Simulation summary

Formula; System; Functional; Remark; s-orbital spin population in the atom's PAW sphere [electrons]; p-orbital spin population in the atom's PAW sphere [electrons]
InGaZnO4 in a low-density amorphous state at 5.24 g/cm³; "O atom (neighbours Zn at 1.98 Å (which has 4 O), In at 2.09 Å (4 O), In at 2.10 Å (5 O); 3.52 Å from the defect) at an O vacancy holding one H (charge 0; as H on metal; the missing O was bonded to 1 In, 1 Ga and 1 Zn; nearest metals Zn at 1.9 Å, In at 2.3 Å, Ga at 3.2 Å, In at 3.7 Å and In at 3.8 Å)"; HSE06 on r2SCAN geometries; "a learned potential made the glass; it may ionize in a larger cell; this form is never the stable one in HSE06"; 0.011; 0.012